DFT results

[r2SCAN meta-GGA] low-density a-InGaZnO4 model with ρ = 5.24 g·cm⁻³, O atom (bonded to 2 In and 2 Ga; to 1 In and 2 Ga without the defect; 3.04 Å from the defect) at an O vacancy holding two H (charge +2; as one H on metal and a hydroxyl; the missing O was bonded to 2 Ga and 2 Zn; nearest metals Ga at 1.8 Å, Ga at 1.9 Å, Zn at 2.6 Å, Zn at 3.4 Å and Zn at 3.6 Å) (remark: not checked against measurements; a learned potential made the glass; includes a lasting rearrangement of the glass; without the cell's charged background, about 0.2 eV higher per unit of positive charge; with the core hole its sign may differ): ΔE_B(O 1s, initial state) with respect to the pristine-film O average = 0.40 eV, O 1s binding energy shift without final-state effects, relative to the same atom in the absence of the defect = 0.21 eV